* TaBS (#166): BEEF-vdW volume per atom 15 A^3/atom
* ordered InAs0.75Sb0.25 (#160), ε_biax = -1.5% in the (0001) plane: GFN1-xTB (tight binding) volume per atom 29 A^3/atom
* K5H4Cl (Immm): SOGGA volume per atom 24 A^3/atom
* černýite (Cu2CdSnS4): BEEF-vdW volume per atom 22 A^3/atom
* NiRhF6 (R-3), +2.4% biaxial strain in the (0001) plane: r2SCAN volume per atom 12 A^3/atom
* Au2CdSiSe2STe (#8): r2SCAN volume per atom 26 A^3/atom
* AlB2P3 (#156): LDA volume per atom 14 A^3/atom
* MgTiF6 (#225): HSE06 volume per atom 14 A^3/atom
* SrAuAs (#194): LDA volume per atom 23 A^3/atom
* HgZn7S6Se2 (#156): r2SCAN volume per atom 21 A^3/atom
* Ti2Sn3S4Se6 (P3m1): rVV10 volume per atom 24 A^3/atom
* Mg2SSe (P3m1): LDA volume per atom 23 A^3/atom